| compound | space group | system | functional | remark | result |
|---|---|---|---|---|---|
| Mg3ZnSe4 | P-43m | - | AM05 | - | average volume per atom 25.7 Å3/atom |
| InGaSSe | P-6m2 | - | PBE+D3(BJ) | - | calculated VBM–CBM gap 0.59 eV |
| TaVSn2S6TeSe | P3m1 | +2.4% biaxial strain parallel to (0001) | vdW-DF-cx | doubtful: it includes the strain energy of another functional's geometry | strain-induced change in total energy 23.71 meV/atom |
| Y4Sc2InGaN8 | Cm | -3.6% (001) biaxial strain, out-of-plane dimension fixed | PBEsol | - | harmonic mean of the directional hole effective masses 0.647 m_e; strain-induced change in total energy 50.48 meV/atom; mean in-plane normal stress in the tension-positive convention -18.78 GPa |
| MoWO6 | P4/mmm | - | PBEsol | - | ΔEf -2.03 eV atom⁻¹ |
| PtSi | P213 | on the lattice of CoSi | AM05 | - | density of states within about 0.2 eV of the Fermi energy 0.250 states/eV per atom |
| Sn2CGe | P63mc | +1% biaxial strain in the (0001) plane | MACE-MPA-0 (machine-learned potential) | - | strain-induced change in total energy 1.268 meV/atom; mean in-plane normal stress in the tension-positive convention 0.919 GPa |
| LiTi2Te4 | Fd-3m | - | PBEsol | - | average volume per atom 26.3 Å3/atom |
| ScTlGe | F-43m | - | PET-MAD-S 1.6 (machine-learned potential) | without LO-TO splitting | ω_max(Γ) 157 cm⁻¹ |
| Co2PdNi | P2_1/m | - | PBEsol | - | ΔEf 0.07 eV atom⁻¹ |
| TiMoN | C2 | - | r2SCAN | - | density of states within about 0.4 eV of the Fermi energy 0.602 states/eV per atom |
| ZrTiNb4N6 | C2 | +1.6% biaxial strain in the (001) plane | r2SCAN | - | calculated VBM–CBM gap 0.00 eV |